Simulation summary

KNaH2 (space group Fd-3m) by HSE06 => calculated band gap Eg 4.34 eV
rhombohedral As2Te2Se (space group R-3m) by r2SCAN => ε∞ (r2SCAN) 32.90
monoclinic Ho2MgTiO6 (space group P21/c) by PBEsol => mean atomic volume 11.0 Å³ per atom
tetragonal MgRuGe (space group I4mm) by r2SCAN => mean atomic volume 15.2 Å³ per atom
tetragonal Na6OSe2 (space group I4/mmm) by HSE06+D3 => mean atomic volume 19.2 Å³ per atom
hexagonal Rh3InPb2 (space group P-6m2) by PBEsol => net magnetization 0.00 Bohr magnetons per atom
Na3Cu4Se4 (space group C2/m) by r2SCAN+rVV10 => width of the transparency window above the lowest plasmon 0.04 eV, width of the photon-energy range with indefinite permittivity 1.24 eV, CIELAB chroma C*ab 1, CIE L* 53, a* (CIE 1976 L*a*b*) -1, CIE 1976 colour parameter b* 1
LiBiS2 (space group I41/amd) by r2SCAN, of the electrons alone => double refraction 1.406, optical index n 3.950
hexagonal NaBaPdH3 (space group P63/mmc) by r2SCAN => calculated Kane parameter Ep for the transition across the lowest direct bandgap 0.00 eV, calculated absorption onset relative to the band gap 0.51 eV
tetragonal BaBi2Sb (space group P4/mmm) by PBEsol => net magnetization 0.00 Bohr magnetons per atom
trigonal TiMoRe (space group P-3m1) by PBEsol => net magnetization 0.00 Bohr magnetons per atom
half-Heusler MgCuSb by HSE06 => calculated band gap Eg 0.00 eV
LiBa2Fe2N3 (space group C2/c) by r2SCAN => mean atomic volume 17.2 Å³ per atom
monoclinic NaSeO2F (space group Cc) by r2SCAN => max. k_t² 15.4 %, piezoelectric charge coefficient d33 along the direction of its maximum 21.6 pC/N, largest e33 over all crystal orientations 0.69 C/m², piezoelectric voltage coefficient g33 along the direction of its maximum 307.2 mV m/N, hydrostatic piezoelectric coefficient dh 12.5 pC/N, highest piezoelectric charge constant in shear 21.3 pC/N
rock-salt dysprosium arsenide by PBEsol => energy to promote an f electron to empty band states (Hubbard-I limit) 4.8 eV
PbCN2 (space group C2/m) by r2SCAN+rVV10 => electron effective mass 0.58 m_e